{"formula": "AgAlZr", "sg": "Cmcm, no. 63", "xc": "r²SCAN", "DOS at the Fermi level [per eV per atom]": 0.44}